DFT results

HSE gives Li on Ga's site next to Mn on Ga's site in wurtzite GaN [P63mc] (charge +1, spin 1/2, about Cs symmetry, nucleus: Ga with 4 N at 1.92 to 2.00 Å, 3.17 Å from the atom with the most spin, mean of 2 alike) (remark: the ground state is unsure; may not be the lowest state of this charge; may be spin-contaminated; the isotropic part lacks core polarization) a Fermi contact term for ⁶⁹Ga of 65.6 MHz and a ⁶⁹Ga anisotropic hyperfine parameter b (A∥ = a + 2b) of 4.33 MHz.

r2SCAN on HSE06 geometries gives a nearest-neighbor Li_{Ga}–Ti_{Ga} pair in beta-Ga2O3 (charge +2, spin 3/2, on the Ga site with 4 O at a mean 1.84 Å and the Ga site with 6 O at a mean 2.00 Å, about Cs symmetry, nucleus: Ga with 4 O at 1.82 to 1.89 Å, 3.54 Å from the atom with the most spin, mean of 2 alike) (remark: the ground state is unsure; the isotropic part lacks core polarization; in a test radical the isotropic part was over 25% off the all-electron value) a Fermi contact term for ⁶⁹Ga of -26.6 MHz and a ⁶⁹Ga anisotropic hyperfine parameter b (A∥ = a + 2b) of 0.45 MHz.

HSE gives the Co_{Ga} defect in ZB GaAs (charge -1, spin 3/2, about Td symmetry, nucleus: Ga with 4 As at 2.45 to 2.46 Å, 6.92 Å from the atom with the most spin, mean of 12 alike) (remark: the isotropic part lacks core polarization) a Fermi contact term for ⁶⁹Ga of 0.98 MHz and a ⁶⁹Ga anisotropic hyperfine parameter b (A∥ = a + 2b) of 0.07 MHz.